Calculated properties

| crystal | system | theory | remark | shortest O-Cu distance [Å] | mean Bader charge of the O solute atoms [e] | mean Voronoi volume of the O solute atoms [Å³] |
|---|---|---|---|---|---|---|
| O at the asymmetric 35.4° grain boundary (1 -4 1)/(-11 -4 5) (Σ27) in fcc Cu | most stable arrangement found, 2.46 solute atoms per nm² | r2SCAN | the solute changed the boundary's structure | 1.94 | -1.10 | 10.4 |